With DFT-r2SCAN, we obtain for the Zr5Sn3B (21-30) surface [P6_3/mcm] a work function of 4.33 eV.

With DFT-r2SCAN, we obtain for the YPtSb (100) surface [F-43m] a work function of 3.75 eV.

Calculations on the Ca3IrSi3 (011) surface [Cmcm] with DFT-r2SCAN yield a work function of 2.46 eV.

Calculations on the Sc6Ir2O (10-4) surface [P2_1/c] with DFT-r2SCAN yield a work function of 3.38 eV.

With DFT-r2SCAN, we obtain for the Mg2WPt9 (113) surface [P4/mmm] a work function of 5.06 eV.

Calculations on the In5Bi3 (310) surface [I4/mcm] with DFT (LDA) yield a work function of 4.30 eV.

With DFT-r2SCAN, we obtain for the Zr5ZnSn3 (11-22) surface [P6_3/mcm] a work function of 3.92 eV.

With DFT-r2SCAN, we obtain for the (001) surface of Ta2V2C3 [C2/m] a work function of 3.77 eV.

Calculations on the ordered LiMg0.25Hg0.75 (100) surface [Immm] with DFT-r2SCAN yield a work function of 3.27 eV.

Calculations on the RbMnTe2 (114) surface [I-4m2] with DFT-r2SCAN yield a work function of 4.25 eV.

With DFT (LDA), we obtain for the ScGe2 (041) surface [Cmcm] a work function of 4.66 eV.

With r2SCAN+rVV10, we obtain for the BaGaGe (11-20) surface [P6_3/mmc] a work function of 3.31 eV.

Calculations on the beta-USi2 (11-20) surface with DFT-r2SCAN yield a work function of 3.85 eV. Experiment gives USi2 (phase not stated) a work function of 3 eV (thermionic emission).

Calculations on the (112) surface of TaRu2 [Pnma] with r2SCAN+rVV10 yield a work function of 4.23 eV.

With DFT-r2SCAN, we obtain for the TiGaGe (010) surface [Cmcm] a work function of 4.16 eV.

With DFT-r2SCAN, we obtain for the tetragonal Mo5Si3 (112) surface [I4/mcm] a work function of 4.20 eV.